| Formula | Symmetry | Theory | Remark | Alloy formation enthalpy from the Pbcn parent compounds In2O3 and Al2O3 [meV per atom] |
|---|---|---|---|---|
| Al5In3O12 | P1 | DFT-PBEsol | doubtful: it includes the strain energy of another functional's geometry | 18.66 |